{"formula": "BaZnF4", "sg": "Cmc21", "case": "uniaxial [100] strain of +0.5%", "xc": "DFT-r2SCAN", "distance from Ba to its farthest first-shell neighbor [Å]": 2.997, "mean transverse strain ε_trans [%]": -0.246}
{"formula": "ordered Ba0.5Sr0.5HfO3", "sg": "Pmm2", "xc": "DFT-PBE", "distance from Ba to its farthest first-shell neighbor [Å]": 2.984}
{"formula": "Ba3SrBi2", "sg": "Immm", "case": "+0.75% biaxial strain in the (010) plane", "xc": "DFT-PBE", "distance from Ba to its farthest first-shell neighbor [Å]": 4.680, "relative change in the (010) interplanar spacing [%]": -0.474}
{"formula": "Ba3ZrTi2O9", "sg": "Cmm2", "case": "-0.8% (100) biaxial strain", "xc": "DFT-PBEsol", "distance from Ba to its farthest first-shell neighbor [Å]": 2.962, "relative change in the (100) interplanar spacing [%]": 0.472}
{"formula": "orthorhombic BaTiO3", "case": "uniaxial [010] strain of +1%", "xc": "DFT-PBE", "distance from Ba to its farthest first-shell neighbor [Å]": 3.093, "mean transverse strain ε_trans [%]": -0.072}
{"formula": "Ba2CaHf3O9", "sg": "Amm2", "case": "uniaxial [100] strain of -1.2%", "xc": "DFT-PBE", "distance from Ba to its farthest first-shell neighbor [Å]": 3.652, "mean transverse strain ε_trans [%]": 0.271}
{"formula": "ordered Ba0.5Sr0.5RuO3", "sg": "Imm2", "case": "+0.5% (001) biaxial strain", "xc": "DFT-PBE", "distance from Ba to its farthest first-shell neighbor [Å]": 3.028, "relative change in the (001) interplanar spacing [%]": -0.416}
{"formula": "ordered Ba0.5Sr0.5TiO3", "sg": "Amm2", "case": "uniaxial [010] strain of +1.5%", "xc": "DFT-PBE", "distance from Ba to its farthest first-shell neighbor [Å]": 2.923, "mean transverse strain ε_trans [%]": -0.684}
{"formula": "BaPbSn2O6", "sg": "Amm2", "case": "+1% (001) biaxial strain", "xc": "DFT-PBE", "distance from Ba to its farthest first-shell neighbor [Å]": 3.049, "relative change in the (001) interplanar spacing [%]": -0.622}